1. gas-phase dissociation Si(vinyl)4 → Si(vinyl)3 + C2H3: CCSD(T)//ωB97X-D3(BJ) (remark: not checked against measurements) bond dissociation energy at 0 K 4.13 eV